First-principles data

Crystal & Symmetry & System & Theory & Remark & Electron effective mass [m0] \\
\hline
trigonal Al$_{3}$Ga$_{3}$P$_{5}$As & P3m1, trigonal & - & revPBE & - & 0.33 \\
monoclinic GeSn$_{5}$O$_{6}$ & Cm, monoclinic & on the lattice of CdSn5O6 & PBE & - & 0.54 \\
sanmartinite (zinc tungstate) & - & - & PBE & doubtful: the differences between the cells may be largely numerical noise or rounding & 1.33 \\
orthorhombic Zr$_{3}$HfO$_{8}$ & Amm2, orthorhombic & at 5 GPa & WC & - & 0.80 \\
hexagonal AlIn$_{2}$ScO$_{6}$ & P-6m2, hexagonal & on the lattice of ScGa2AlO6 & PBEsol & - & 0.31 \\
rhombohedral CuLiCl$_{2}$ & R-3m, rhombohedral & - & PBE & - & 0.38 \\
GeBi3SbS7 & P3m1 & - & rev-vdW-DF2 & - & 0.22 \\
BaPbTi2O6 & Pmm2 & - & PBE & doubtful & 0.67 \\
NbSeI$_{2}$ & - & 2D sheet & LDA & - & 0.31 \\
tetragonal MgKCsTe$_{2}$ & P-4m2, tetragonal & - & LDA & - & 0.28 \\
trigonal MnPbSr$_{2}$O$_{6}$ & P-3m1, trigonal & - & rVV10+U & not the ground state & 0.47 \\
monoclinic InAlScYN$_{4}$ & Cm, monoclinic & +1.2% uniaxial strain along [001] & r2SCAN & - & 0.46 \\